Q: What does r2SCAN+rVV10 give for As1 Ge2 In1 (Pmm2, #25)?
A: The net spin moment is 0.00 μB per atom.

Task: estimate the rev-vdW-DF2 result for As2 Ge2 Li1 (R-3m, #166).
Answer: net spin moment 0.00 μB per atom

Q: What does r2SCAN+rVV10 give for O1 Sc2 (Pn-3m, #224)?
A: The net spin moment is 0.00 μB per atom.

Task: estimate the DFT-r2SCAN result for Al2 C6 Mg1 Si4 (P-3m1, #164).
Answer: net spin moment 0.00 μB per atom

Q: What does DFT-r2SCAN give for Gd3 In1 O6 (R-3, #148)?
A: The net spin moment is 0.00 μB per atom.

Task: estimate the DFT-r2SCAN result for ScZr3Ru4 (Im-3m).
Answer: net spin moment 0.00 μB per atom

Task: estimate the DFT-r2SCAN result for BaSrHgGe (F-43m).
Answer: net spin moment 0.00 μB per atom

Task: estimate the DFT-r2SCAN result for Al3 B1 (P-3m1, #164).
Answer: net spin moment 0.00 μB per atom